Simulation summary

Crystal; System; Theory; Remark; Result
MeOH adsorbed on bare diamond(100), with symmetric dimers (2×1); coverage 0.99 per nm², reacted: split into CH3O (on C) and H (on C), 1 O-H bond opened; RPBE-D3//r2SCAN+rVV10; "the same calculation in r2SCAN+rVV10 missed its lab check; other products may be lower"; ΔE_ads, reactive, from the gas phase (exothermic < 0) -3.15 eV
bilayer of GaSe-type GaInTe2 (Te-Ga-In-Te from the bottom) on GaSe-type GaInTe2 (Te-In-Ga-Te from the bottom) in AbbA BccB stacking; atomic planes listed from the bottom, A/B/C for anions and a/b/c for cations; HSE06 on r2SCAN+rVV10 geometries; not checked against measurements; "valence-band maximum (VBM) energy referenced to the upper vacuum level, at a fraction 0.12 of the path from Γ to K -5.465 eV; proportion of the valence-band-edge state localised in layer 1 from the bottom 48 %; proportion of the valence-band-edge state localised in layer 2 from the bottom 52 %; E_CBM at M w.r.t. the vacuum above the top surface -3.940 eV; fraction of the CBM state localized on layer 1 from the bottom 68 %; fraction of the CBM state localized on layer 2 from the bottom 32 %"
a-InGaO (In:Ga = 1:5); Ga atom (bonded to 5 O at 1.87 to 1.98 Å), non-defective cell, melt-quench realization 3; LAK on r2SCAN geometries; "such values missed their lab check; a learned potential made the glass; the sign means little, as η is near 1"; C_Q (e²qQ/h) of ⁷¹Ga 15.1 MHz
amorphous Ga-Zn oxide (Ga:Zn = 5:1); "Ga atom (bonded to 4 O; 3.95 Å from the defect) at interstitial H (charge -1; as a hydroxyl; nearest metals Ga at 2.3 Å, Ga at 2.4 Å, Ga at 2.6 Å, Ga at 2.7 Å and Zn at 3.1 Å)"; r²SCAN; "not checked against measurements; a learned potential made the glass; metals trap two of the electrons; without the cell's charged background, about 0.2 eV higher per unit of positive charge; with the core hole its sign may differ"; "initial-state ΔBE(Ga 1s) vs. the Ga mean in the defect-free film 0.13 eV; Ga 1s binding energy shift without final-state effects, relative to the same atom in the absence of the defect -0.09 eV"